{"formula": "CsCl-type RuSi(110) with a flat, clean surface", "case": "primitive surface cell", "xc": "r²SCAN", "percentage change in the first interlayer spacing on relaxation [%]": -0.7}
{"formula": "atomically smooth, adsorbate-free Ni-terminated NiAl(111) with the CsCl structure", "case": "primitive in-plane cell", "xc": "r²SCAN", "percentage change in the first interlayer spacing on relaxation [%]": -38.4}
{"formula": "Al-terminated P6322 Al₅W(101̄0) with a flat, clean surface", "case": "primitive in-plane cell", "xc": "r²SCAN", "percentage change in the first interlayer spacing on relaxation [%]": -5.9}
{"formula": "clean, flat bcc Mo(211) surface", "case": "primitive in-plane cell", "xc": "r²SCAN", "percentage change in the first interlayer spacing on relaxation [%]": -15.9}
{"formula": "C11b MoSi2(100) with a flat, clean surface", "case": "primitive surface cell", "xc": "r²SCAN", "percentage change in the first interlayer spacing on relaxation [%]": -6.9}
{"formula": "hcp Ru(10-13) with a flat, clean surface", "case": "cut with its top layer 0.20 Å above the next, primitive surface cell", "xc": "r²SCAN", "percentage change in the first interlayer spacing on relaxation [%]": 1.3}
{"formula": "Si-terminated fluorite CoSi2(100) with a flat, clean surface", "case": "primitive in-plane cell", "xc": "r²SCAN", "remark": "the bare face reconstructs in a wider cell", "percentage change in the first interlayer spacing on relaxation [%]": -2.8}
{"formula": "CuAl (C2/m) (001) plane, Al-terminated, no roughness or adsorbates", "case": "cut with its top layer 0.22 Å above the next (Al) layer, termination variant 1, primitive surface cell, cell with β = 125°", "xc": "r²SCAN", "remark": "the bare face reconstructs in a wider cell", "percentage change in the first interlayer spacing on relaxation [%]": -99.0}
{"formula": "clean RuAl(110) surface (CsCl-type structure)", "case": "primitive in-plane cell", "xc": "r²SCAN", "percentage change in the first interlayer spacing on relaxation [%]": -1.0}
{"formula": "clean ScAl(110) surface (CsCl-type structure)", "case": "128 Å² surface supercell", "xc": "r²SCAN", "remark": "the bare face reconstructs in this cell", "percentage change in the first interlayer spacing on relaxation [%]": -0.3}
{"formula": "Pmmn Cu3Al(100) with a flat, clean surface", "case": "primitive surface cell, with the a axis shorter than b", "xc": "r²SCAN", "percentage change in the first interlayer spacing on relaxation [%]": 0.5}
{"formula": "Si-terminated R-3m CaSi2(0001) with a flat, clean surface", "case": "cut with its top layer 0.95 Å above the next (Si) layer, primitive surface cell", "xc": "r²SCAN", "percentage change in the first interlayer spacing on relaxation [%]": -24.5}